Q: What does PBEsol on HSE06 geometries give for an Ag_Ga center in GaAs (charge -1, spin 1/2, about C1 symmetry, nucleus: Ag with 4 As at 2.51 to 2.55 Å, part of the defect, 2.55 Å from the atom with the most spin) (remark: transition-metal guests' couplings missed their lab check; sensitive to the k-mesh; the orbital term is left out, and may be large)?
A: The isotropic ¹⁰⁷Ag hyperfine coupling a is 7.93 MHz and the axial ¹⁰⁷Ag hyperfine coupling b (A∥ = a + 2b) is -8.21 MHz.